Q: What does ωB97X-D3(BJ) give for the gas-phase reaction Si(OCH3)3(CH2CH2CH3) + SiF(OSiH3)3 → SiF(OCH3)2(CH2CH2CH3) + Si(OCH3)(OSiH3)3 (second reactant: a molecular model of a fluoride; surface modeled: silica)?
A: The entropy of activation at 298 K and 1 bar (singlet pathway, from separated reactants) is -245.6 J/(mol K) and the ZPVE term in the enthalpy barrier for the singlet channel with respect to infinitely separated reactants is 8.3 kJ mol⁻¹.

Task: estimate the ωB97M(2)//PBE0-D3(BJ) result for the gas-phase reaction Pb(NEtMe)2 → PbH(NEtMe) + MeN=CHMe (remark: not checked against measurements).
Answer: molar enthalpy of reaction, Δ_rH_m, at 298 K 91.6 kJ mol⁻¹